Calculated properties

Calculations on the reaction O-[C3H9Si]* + AlEt3 → O-AlEt2* + [C3H9Si]Et (AlEt3 = triethylaluminium) at a full inhibitor layer of (dimethylamino)trimethylsilane (bound by SiMe3(NMe2) + H* → SiC3H9* + C2H7N; 2.8 per nm²), less one molecule per cell, on a-SiO₂ with an OH site density of 4.1 sites/nm² (1.45 nm² supercell) with r2SCAN+rVV10 (remark: one patch of a glass that a learned potential made; the slab has a lower form) yield a Bader charge on the reacting O atom in the transition state of -1.71 e, a Bader charge on the reacting Si atom in the transition state of 2.88 e, a Bader charge on the reacting Al atom in the transition state of 2.45 e and a Bader charge on the reacting C atom in the transition state of -0.63 e.